Simulation summary

| Compound | Space group | Theory | ε1 at 633 nm | Imaginary part of the dielectric constant at a wavelength of 633 nm |
|---|---|---|---|---|
| TaPdAl | I4mm | r²SCAN | 3.6 | 21 |